Computed values

DFT-r2SCAN gives O substituting for As complexed with a H interstitial defect in zinc blende gallium monoarsenide (charge +2, Cs symmetry, local vibrational mode: the 5th highest of 5) a fraction of the mode's kinetic energy localized on the defect's O atom of 0.56, a kinetic energy distribution (KED) fraction for one gallium atom 2.06 Å from the defect's oxygen of 0.14, a kinetic energy distribution (KED) fraction for one gallium atom 2.05 Å from the defect's oxygen of 0.14 and an angle between ⟨100⟩ and the displacement of the defect O atom of 14 deg.
DFT-r2SCAN predicts that Sc substituting for Ga complexed with a Be interstitial defect in wurtzite gallium mononitride (charge +2, Cs symmetry, local vibrational mode: the 5th highest of 7, in a phonon gap) has a fraction of the mode's kinetic energy localized on the defect's Be atom of 0.30, a modal KE fraction (N neighbour, 1.63 Å from defect Be) of 0.23, a modal KE fraction (N neighbour, 1.67 Å from defect Be) of 0.13, a modal KE fraction (N neighbour, 1.68 Å from defect Be) of 0.11, a fraction of the mode's kinetic energy on a nearby Sc atom of 0.07 and a kinetic energy distribution (KED) fraction for one gallium atom 2.28 Å from the defect's beryllium of 0.05.